Computed values

| Crystal | Symmetry | Method | Result |
|---|---|---|---|
| Hf2ON2 | C2/m | r²SCAN | b-axis hole mass m<sub>h</sub>,b 0.66 m_0; hole effective mass m<sub>h</sub>* at 20° from [100] 1.2 m_0; valence-band hole effective mass at an angle of 20° to the reciprocal axis c* 3.8 m_0 |
| K<sub>3</sub>NbS<sub>4</sub> | Pnma, No. 62 | r2SCAN+rVV10 | b-axis hole mass m<sub>h</sub>,b 2.0 m_0; hole mass along the a-axis 2.2 m_0; hole effective mass along the c axis 4.8 m_0 |